Computed values

Formula; Space group; Case; Functional; Remark; Calculated band gap [eV]
(100)-oriented tetragonal Al₅P₂As₃ surface; I-4m2, no. 119; thickness t = 4.0 Å; HSE; -; 2.80
tetragonal Cd₂SeS; P4/mmm, no. 123; -; r²SCAN+D4; doubtful: so small a gap may close between the k-points; 0.09